Calculated properties

Within r²SCAN+SOC, Au5Ag4In3 in Cm (remark: doubtful) is found to have an electronic density of states near the Fermi level (within about 0.4 eV) of 0.256 states/eV per atom.
A neutral Se vacancy (V_Se) (site 2 of 2) in Sn5S6Se4 in P-3m1 (45-atom cell, μi = μi(pure element)) was studied in PBEsol+D3(BJ) (remark: doubtful: it includes the strain energy of another functional's geometry), where its energy of formation equals 1.51 eV.
Within MACE-MPA-0+D3(BJ) (machine-learned potential), Ag3ScAl2O6 in C2/m is found to have a formation energy per atom of -2.22 eV atom⁻¹.
Within DFT-PBEsol, Co-site vanadium in L21 Co2FeAl (1 out of 16) (remark: doubtful) is found to have an energy of substitution of 0.66 eV.
Within DFT (LDA), a neutral Mo vacancy (V_Mo) (next to 2 S and 4 Se) in NbMo3S3Se5 in Cm (supercell of 24 atoms) is found to have an electronic density of states near the Fermi level (within about 0.4 eV) of 0.504 states/eV per atom.
Within r²SCAN+rVV10, the (100) face of Ti2Ru in I4/mmm (6.1 Å thick layer) is found to have a γ_surf of 2.94 J/m2.
Mg-site Pt (Pt_Mg) in MgO in Fm-3m (1 out of 27) was studied in DD-r²SCANH, where its calculated width of the largest electronic gap close to EF equals 5.441 eV, its calculated occupied-unoccupied gap equals 5.441 eV, its total magnetization of the cell equals 2 μB and its maximum site-projected spin moment equals 1.387 μB. Experiment gives undoped MgO (rock salt, Fm-3m) a band gap of 7.7 eV.
Within DFT-PBEsol, ScNi2AsO6 in R3 is found to have a lattice constant a of 5.003 Å and a lattice parameter c of 13.73 Å.
Co-site Pd (Pd_Co) (site 2 of 3) in Co3NiSi2 in Pmn2_1 (1 out of 12) was studied in DFT-PBEsol, where its energy of substitution equals 0.20 eV.
Within DFT-HSE06, the (100) face of Ca2Pd6Sb in C2/m (9.5 Å thick layer) (remark: doubtful: it includes the strain energy of another functional's geometry) is found to have a γ_surf of 1.04 J/m2.
YbNbO4 in I4_1/amd was studied in DFT-PBEsol, where its C44 equals 20.68 GPa, its Poisson's ratio (Hill) equals 0.378, its polycrystalline longitudinal sound velocity equals 5.490 km/s, its S-wave velocity of the polycrystalline material equals 2.435 km/s and its Debye temperature ΘD from the average sound velocity equals 341.2 K.
Mg2HgSe3 in Cc was studied in DFT-PBEsol (remark: doubtful), where its directional harmonic mean hole mass ⟨1/mh*⟩⁻¹ equals 0.400 m0.
Within DFT-r2SCAN, Co4Ni5 in I4/mmm is found to have an electronic density of states near the Fermi level (within about 0.2 eV) of 0.901 states/eV per atom, a spin polarization near EF of -70.10 % and a maximum site-projected spin moment of 1.973 μB.
Neutral antisite Np on the Al sublattice (Np_Al) in NpAl2 in Fd-3m (supercell of 24 atoms) was studied in PBEsol+SOC, where its electronic density of states near the Fermi level (within about 0.4 eV) equals 1.711 states/eV per atom, its total magnetization of the cell equals 20.78 μB, its maximum site-projected spin moment equals 3.307 μB and its largest magnitude of the atomic orbital moment μL equals 3.123 μB.
A neutral S vacancy (V_S) (site 2 of 2) in Cd5S3Se2 in Immm (supercell of 30 atoms) was studied in DFT-PBEsol, where its electronic density of states near the Fermi level (within about 0.4 eV) equals 0.118 states/eV per atom.
Within DFT-HSE06, the (311) surface of Pt in Fm-3m (5.9 Å film) is found to have a work function Φ of 6.09 eV. Experimentally, Pt (Fm-3m) has a work function of 5.7 eV.